When an O atom (bonded to 4 In; to 3 In without the defect; 3.06 Å from the defect) at interstitial H (charge -1; as a hydroxyl; nearest metals In at 2.6 Å, In at 2.7 Å, In at 2.7 Å, In at 2.9 Å and In at 2.9 Å) in a-In₂O₃ is calculated with r2SCAN (remark: such values missed their lab check; a learned potential made the glass; metals trap two of the electrons, and in HSE06 such forms are almost never as stable as charge +1; includes a lasting rearrangement of the glass), the ¹⁷O QCC (C_Q) is 1.39 MHz and the asymmetry ηQ of the quadrupole coupling tensor is 0.60.
When a SnS-type PbGeSSe monolayer in which Ge and S sit on the upper side and Pb and Se on the lower side (coherent switching, fixed cell) is calculated with LDA (remark: not checked against measurements), the polarisation switching barrier is 161.67 meV per 4-atom cell.
When mode I cleavage on (011̄1) in silicon(IV) oxide (P3₁21, #152) (trigonal α-quartz polymorph) is calculated with r2SCAN (remark: this method missed its lab check; the slab may have begun to change phase, so it may depend on the thickness; the clean faces are a reconstruction, which may need heat to form; may depend on the slab's thickness; the indices depend on the axes' setting, which may be turned 180° about c from the usual one; leaves out plastic flow and lattice trapping), the minimum Griffith mode-I fracture toughness over crack-front directions is 0.47 MPa m^0.5 and the maximum Griffith mode-I fracture toughness over crack-front directions is 0.495 MPa m^0.5.
We ran harmonic transition-state theory on r²SCAN+rVV10//rev-vdW-DF2 on the reaction MoH2Cp2* → MoHCp2* + H* on Mo(110) precovered with 10.3 CO per nm² (1.75 nm² cell) (remark: the same calculation in rev-vdW-DF2 missed its lab check on clean surfaces' barriers; any barrier to entering the layer is left out; may be too fast, as any rise to the separated fragments isn't counted) and found that its log10(reaction probability per collision from the gas) at 300 °C, site blocking by the layer ignored is 0.0.